First-principles data

cubic Hf1 Pb1 Pd1 [F-43m] by rSCAN -> m<sub>e</sub>* 0.51 m_0
monoclinic O3 Pt1 Te1 [P2<sub>1</sub>/m] by rVV10 -> m<sub>e</sub>* 0.95 m_0
cubic Ca1 La2 O4 [Fd-3m] by r2SCAN -> m<sub>e</sub>* 0.89 m_0
ZnHgTeSe [Cm] by r2SCAN (remark: doubtful: the gap is so narrow that the bands may be inverted) -> m<sub>e</sub>* 0.04 m_0
tetragonal Ga1 N2 Y1 [P-4m2] by PBEsol -> m<sub>e</sub>* 0.22 m_0
monoclinic Li2 S1 Sn1 Te3 Zn1 [Cm] by HISS -> m<sub>e</sub>* 0.26 m_0
tetragonal beryllium selenate (BeSeO<sub>4</sub>) [I-4] by PBEsol -> m<sub>e</sub>* 0.78 m_0
rhombohedral In2 N4 Sc1 Y1 [R-3m] by r2SCAN (remark: doubtful) -> m<sub>e</sub>* 0.22 m_0
orthorhombic Na1 O3 Rb1 Ti1 [Cmcm] by LDA -> m<sub>e</sub>* 1.42 m_0
rhombohedral In2 P2 Sr1 [R-3m] by PBEsol (remark: doubtful: the gap is so narrow that the bands may be inverted) -> m<sub>e</sub>* 0.05 m_0
Al2B4AsP3Sb2 [Cm] by MVS (remark: doubtful) -> m<sub>e</sub>* 0.33 m_0
orthorhombic ordered Mg<sub>0.25</sub>Cd<sub>0.25</sub>Zn<sub>0.5</sub>Te [Amm2] by PBEsol -> m<sub>e</sub>* 0.11 m_0
monoclinic magnesium niobate (MgNb<sub>2</sub>O<sub>6</sub>) [C2/m] by HSE12s+SOC (remark: doubtful) -> m<sub>e</sub>* 1.53 m_0
CsIrSe2 [R3m] by PBEsol -> m<sub>e</sub>* 0.39 m_0
orthorhombic cadmium metatantalate (CdTa<sub>2</sub>O<sub>6</sub>) [Imm2] by r2SCAN (remark: doubtful) -> m<sub>e</sub>* 0.78 m_0
tetragonal Al1 In1 Mg1 Se4 [I-4] by MVS -> m<sub>e</sub>* 0.28 m_0
TiSi3C4 [P3m1] by LDA -> m<sub>e</sub>* 0.99 m_0
monoclinic Ba2 C1 I2 N2 [C2/m] by GLLB-SC (remark: doubtful) -> m<sub>e</sub>* 0.73 m_0
trigonal As1 Nb1 O6 Sn1 [P312] by PBEsol -> m<sub>e</sub>* 0.92 m_0
trigonal As4 Ca3 Cu2 Mg2 [P-3m1] by HSE06 -> m<sub>e</sub>* 0.39 m_0
orthorhombic strontium carbonate (SrCO<sub>3</sub>) [Ama2] by LDA -> m<sub>e</sub>* 1.42 m_0
trigonal Br2 Cl1 Na3 [P-3m1] by WC -> m<sub>e</sub>* 0.34 m_0
tetragonal Al1 H5 Na2 [P4/mmm] by PBEsol+D3(BJ) -> m<sub>e</sub>* 0.43 m_0
tetragonal Br3 Cl1 F4 Rb2 Sc2 [I4mm] by r²SCAN+D3(BJ) (remark: doubtful) -> m<sub>e</sub>* 1.72 m_0